Calculated properties

Within DFT-r2SCAN, Al2Cu5 (I4/mmm) (at a pressure of 2.5 GPa) is found to have a reflectance at 589 nm of 70.93 %, an index of refraction n for 589 nm light of 1.127, an extinction coefficient at 589 nm of 3.315, an index of refraction n for 193 nm light of 1.248 and an extinction coefficient at 193 nm of 1.920.

HfSe4Ta2 (C2/m) was studied in WC, where its electronic density of states near the Fermi level (within about 0.2 eV) equals 0.640 states/eV per atom.

Within LAK, PtSe6SnTi (P312) is found to have a theoretical minimum direct energy gap of 0.710 eV.

Within rVV10, C9H8BrNTe (P-1) is found to have a hole effective mass (harmonic mean over directions) of 2.642 m₀, a G_H of 5.22 GPa, a VRH Young's modulus of 13.61 GPa and a Poisson's ratio (Hill) of 0.303.

AgCdCsS2 (P2/c) was studied in DFT-r2SCAN, where its hole effective mass (harmonic mean over directions) equals 1.059 m₀.

HfGa2F8 (C2/m) was studied in DFT-HSE06, where its CBM effective mass equals 0.98 m₀.

Within DFT-PBEsol, Mo5V3 (Cmmm) (remark: doubtful: two programs disagree under PBEsol) is found to have an index of refraction n for 589 nm light of 3.480, an extinction coefficient at 589 nm of 3.635 and an extinction coefficient at 193 nm of 2.617.

HfVPt2Se8 (P2/m) (spins ferromagnetic) was studied in rVV10, where its electronic density of states near the Fermi level (within about 0.4 eV) equals 0.440 states/eV per atom, its spin polarization near the Fermi level equals 45.04 % and its largest on-site spin moment equals 1.350 μB.